Computed values

[r2SCAN + SOC] TiSc2Ag2S6 (space group P-31m), free holes (remark: The undoped crystal's own electrons and holes change the coefficient by 10 μV/K or more up to 10¹⁸ per cm³ at 600 K and up to 10¹⁹ at 900 K, and the second set's often at heavier doping and lower temperature too. Those values hang on the gap, and on giving electrons and holes the same relaxation time. r2SCAN usually makes a gap too narrow. HSE06 gives these bands a gap of 1.23 eV): maximum power factor divided by relaxation time at 300 K = 29 ×10¹⁰ W/(m K² s), maximum power factor divided by relaxation time at 600 K = 62 ×10¹⁰ W/(m K² s), maximum power factor divided by relaxation time at 900 K = 88 ×10¹⁰ W/(m K² s)
[r2SCAN + SOC] AgPSe3F6 (space group C2/m), free holes: maximum power factor divided by relaxation time at 300 K = 7.1 ×10¹⁰ W/(m K² s), maximum power factor divided by relaxation time at 600 K = 18 ×10¹⁰ W/(m K² s), maximum power factor divided by relaxation time at 900 K = 24 ×10¹⁰ W/(m K² s)